Compound	Symmetry	Case	Functional	Remark	Surface energy per unit area [J/m^2]
BaPd2SnSb	P4/nmm	(1 0 0) surface, 4.7 Å film	MS-PBEl	doubtful: it includes the strain energy of another functional's geometry	0.67
TiIrO4	I41md	(1 1 0) surface, 6.9 Å film	r²SCAN+rVV10	doubtful: it includes the strain energy of another functional's geometry	1.92
BaPdAs	P-6m2	(11-20) surface, 6.5 Å film	r²SCAN+SOC	-	0.87
TiMoVO6	P42nm	(1 0 0) surface, 7.0 Å film	r2SCAN	-	0.76
Hf4TaN4	I4/m	(0 0 1) surface, 4.5 Å film	SCAN+rVV10	doubtful: it includes the strain energy of another functional's geometry	2.09
CsO	Cmce	(1 1 0) surface, 10.6 Å film	PET-OMAD-S (machine-learned potential)	-	0.21
SrMgCu2Ga2	P-3m1	(11-20) surface, 6.4 Å film	r2SCAN	-	1.05
Pd2CuIn	I4/mmm	(1 0 0) surface, 6.1 Å film	optB88-vdW	doubtful: it includes the strain energy of another functional's geometry	1.36
K2CuIrH6	P-3m1	(11-20) surface, 8.4 Å film	PBEsol	-	0.36
Sr4SbBr5	C2/m	(0 1 0) surface, 4.6 Å film	PBEsol	-	0.36
MgMnAu2	Fm-3m	(110) surface, 9.0 Å film	PET-OMat-S (machine-learned potential)	-	0.89
Ta4Co5	I4/mmm	(100) surface, 12.0 Å film	r2SCAN	doubtful: it includes the strain energy of another functional's geometry	3.27
AuPb3	I-42m	(110) surface, 8.5 Å film	r2SCAN	doubtful: it includes the strain energy of another functional's geometry	0.45
Mg3HfNi4	P4/mmm	(1 1 0) surface, 8.7 Å film	GAM	doubtful: it includes the strain energy of another functional's geometry	1.61
Rh2AgZn3	Cmmm	(010) surface, 19.0 Å film	r2SCAN	-	1.76
FrHPo	Amm2	(0 1 0) surface, 12.5 Å film	mBEEF	doubtful: it includes the strain energy of another functional's geometry	0.13